Calculations on SnGeSi<sub>2</sub>O<sub>8</sub> (space group P1, triclinic) with DFT (r2SCAN) (remark: doubtful: it includes the strain energy of another functional's geometry) yield an energy of mixing from SnSiO4 and GeSiO4 in the C2 structure of -6.461 meV/atom.